Simulation summary

r2SCAN+SOC predicts that a Nb atom occupying a Hf lattice site in K₂HfPoO₆ (Fm3̄m) (1 of 4 replaced) has a substitution energy of 1.27 eV. HSE06 gives an O atom occupying a N lattice site in V₃Ga₂N (P4₁32) (1 of 4 replaced) (remark: doubtful: it includes the strain energy of another functional's geometry) a substitution energy of -0.86 eV. GAM gives an Au atom occupying an Ag lattice site (site 2 of 4) in silver vanadium trioxide (AgVO₃) (P1) (1 of 8 replaced) (remark: doubtful: it includes the strain energy of another functional's geometry) a substitution energy of 1.15 eV. PET-MAD-S 1.6 (machine-learned potential) gives a Sb atom occupying a Pb lattice site (6-fold site) in shandite-type Pd₃Pb₂Se₂ (1 of 8 replaced) a substitution energy of 0.49 eV. r2SCAN+D3(BJ)-ATM predicts that an As atom occupying a N lattice site in chalcopyrite zinc tin nitride (I4̄2d) (1 of 16 replaced) has a substitution energy of 1.58 eV. HSE06 predicts that a Ga atom occupying a Mg lattice site (site 4 of 4) in ordered MgSe₀.₅Te₀.₅ (Cm) (1 of 16 replaced) has a substitution energy of 2.51 eV. PBEsol gives a Sn atom occupying a Ge lattice site (3-fold site) in ZrGe₂N₄ (R3m) (1 of 8 replaced) a substitution energy of 0.23 eV. HSE06 predicts that a Ga atom occupying a Ge lattice site in monoclinic cobalt metagermanate (1 of 8 replaced) (remark: doubtful: it includes the strain energy of another functional's geometry) has a substitution energy of 0.80 eV. SCAN+rVV10 predicts that a Hg atom occupying an In lattice site in indium monobismuthide (InBi) (P6̄m2) (1 of 18 replaced) (remark: doubtful: it includes the strain energy of another functional's geometry) has a substitution energy of -0.36 eV. PBEsol predicts that a Pb atom occupying an Al lattice site (site 1 of 2) in WPt₁₂Al₃ (P4/mmm) (1 of 6 replaced) has a substitution energy of 2.86 eV. PBEsol predicts that a Pd atom occupying a Ru lattice site in RuRh₄Al₅ (P4/mmm) (1 of 4 replaced) has a substitution energy of -0.58 eV. SevenNet-0 (machine-learned potential) predicts that a B atom occupying a C lattice site (site 1 of 4) in disilicon carbide (Si₂C) (Cm) (1 of 12 replaced) (remark: doubtful: it relaxed to a cell whose proportions differ from the given one's by over 8%) has a substitution energy of -0.98 eV. r²SCAN gives a Pb atom occupying a Si lattice site in wurtzite-stannite copper zinc silicon selenide (1 of 4 replaced) a substitution energy of 0.99 eV. PET-OMat-S (machine-learned potential) gives a Hf atom occupying a Sc lattice site in wolframite-type scandium orthoniobate (P2/c) (1 of 4 replaced) a substitution energy of 0.14 eV. PET-OMat-S (machine-learned potential) gives a Zn atom occupying an In lattice site in MgPt₂In (P4/mmm) (1 of 8 replaced) a substitution energy of -0.25 eV. PBEsol gives Se substituting for Cu in Cu2CdSiS4 (Pmn21) (1 in 8) a substitution energy of 2.31 eV.